First-principles data

formula, symmetry, system, method, result
Pd4Ag3Te, I4/mmm, "neutral Pd vacancy, 32-atom cell", DFT (PBEsol), N(E) within ~0.4 eV of E_F 0.445 states/eV per atom
LaNi4In6(100) slab, "I-42m, no. 121", 10.0 Å thick layer, BEEF-vdW, work function 4.31 eV